Calculated properties

compound; symmetry; case; theory; result; experiment
monoclinic W7ZrSi16O48; C2, No. 5; -; r2SCAN+U; "density 4.82 g/cm³; energy above competing phases 82 meV/atom"; -
SiSeS; P21/c; -; r2SCAN+rVV10; "density 3.12 g/cm³; energy above competing phases 2 meV/atom; cohesive energy 4.16 eV/atom"; SiSeS (phase not stated): density 2.67 g/cm³ (orthorhombic, shock-synthesised, X-ray density)
orthorhombic CuLa3O; Cmcm, No. 63; -; r²SCAN; "density 6.77 g/cm³; energy above competing phases 52 meV/atom; cohesive energy 4.95 eV/atom; states at Fermi level 0.83 per eV per atom"; -
Ba2N; R-3m; -; r²SCAN; "density 4.49 g/cm³; energy above competing phases -17 meV/atom; cohesive energy 3.54 eV/atom; states at Fermi level 0.59 per eV per atom"; -
rhombohedral Gd2C (digadolinium carbide); R-3m, No. 166; -; optB86b-vdW; "density 7.83 g/cm³; energy above competing phases -83 meV/atom; states at Fermi level 0.75 per eV per atom"; -
Mn5Si3; P63/mcm; -; PBEsol; "density 6.75 g/cm³; energy above competing phases 59 meV/atom; states at Fermi level 1.19 per eV per atom"; density 6.01 g/cm³ (hexagonal)
orthorhombic PdGeSb; Pbca, No. 61; -; r²SCAN; "density 8.19 g/cm³; energy above competing phases 25 meV/atom; cohesive energy 3.79 eV/atom; states at Fermi level 0.14 per eV per atom"; -
cubic ZnHf; Pm-3m, No. 221; -; r²SCAN; "density 11.48 g/cm³; cohesive energy 4.15 eV/atom; states at Fermi level 0.232 per eV per atom"; -
monoclinic Ni3Co8; C2/m, No. 12; -; r²SCAN; "density 9.16 g/cm³; energy above competing phases 22 meV/atom; cohesive energy 4.71 eV/atom; states at Fermi level 0.75 per eV per atom"; -
monoclinic MgAl(HAsO4)(AsO4)·2H2O; P21, No. 4; -; r2SCAN+rVV10; "density 3.10 g/cm³; energy above competing phases 22 meV/atom; cohesive energy 4.46 eV/atom"; -
olivine NiMgSiO4; -; -; r2SCAN+U; "density 4.07 g/cm³; energy above competing phases 29 meV/atom"; -
Ag24TeS7F8; R3; -; r²SCAN; "density 7.10 g/cm³; energy above competing phases 41 meV/atom; cohesive energy 3.03 eV/atom"; -
hexagonal Re2N; P63/mmc, No. 194; -; PBEsol; "density 18.95 g/cm³; energy above competing phases 29 meV/atom; states at Fermi level 0.37 per eV per atom"; -
Mg16Ge7Si8CN32; P1; -; r2SCANh; density 3.75 g/cm³; -
rhombohedral Ti2AsTe2; R-3m, No. 166; -; r2SCAN+D4; "density 6.08 g/cm³; energy above competing phases -4 meV/atom; states at Fermi level 0.45 per eV per atom"; -
orthorhombic Te6O11Cl2; Cmcm, No. 63; -; r2SCAN+rVV10; "density 5.52 g/cm³; energy above competing phases -27 meV/atom; cohesive energy 3.68 eV/atom"; density 5.52 g/cm³ (X-ray density)
NaMn7O12; Im-3; -; r²SCAN; "density 5.13 g/cm³; energy above competing phases 8 meV/atom; cohesive energy 4.96 eV/atom; states at Fermi level 0.20 per eV per atom"; -
triclinic Al10Ge2O19; P1, No. 1; -; r²SCAN; "density 3.37 g/cm³; energy above competing phases 76 meV/atom; cohesive energy 6.10 eV/atom"; -
rock salt germanium selenide; -; -; r²SCAN; "density 5.68 g/cm³; energy above competing phases 99 meV/atom; cohesive energy 3.34 eV/atom"; "GeSe (Pnma): cohesive energy 642 kJ/mol (heats of formation); GeSe (orthorhombic, Pnma): density 5.529 g/cm³"
tetragonal Ga2Cu2Mn4N; P4/mmm, No. 123; -; r²SCAN; "density 7.22 g/cm³; energy above competing phases 38 meV/atom; cohesive energy 3.73 eV/atom; states at Fermi level 0.37 per eV per atom"; -
CdZr3N2; P63/mmc; -; r²SCAN; "density 7.27 g/cm³; cohesive energy 5.95 eV/atom; states at Fermi level 0.357 per eV per atom"; -
tetragonal Bi2Sr5O2; P4/mmm, No. 123; -; r2SCAN+rVV10; "density 5.75 g/cm³; energy above competing phases 61 meV/atom; cohesive energy 4.25 eV/atom"; -
monoclinic ZrTe3 (zirconium tritelluride); P21/m, No. 11; -; r2SCAN+rVV10; "density 6.67 g/cm³; cohesive energy 4.20 eV/atom; states at Fermi level 0.297 per eV per atom"; density 6970 kg/m³
cubic Al16Co7Hf6; Fm-3m, No. 225; spin polarisation off; r²SCAN; "density 7.54 g/cm³; cohesive energy 4.96 eV/atom; states at Fermi level 0.879 per eV per atom"; -